Crystal  System  Method  Remark  Mean length of the bonds involved in the stretch [Å]
amorphous SiO2 with 4.1 OH per nm²  band of the Si-O stretch of O bonded to Ru and Si (mixed with the Si-O stretch of OH bonded to Si; the lower in wavenumber of 2 such; one mode per cell) at the reacting site after the step O-H* + O-Ru(C5H5)* → (O)2Ru* + CpH (earlier: RuCp2 binds at O-H and loses Cp as CpH), 1.5 nm² cell  DFT-PBEsol  one small patch, and a learned potential made the glass; the product may have lower forms  1.630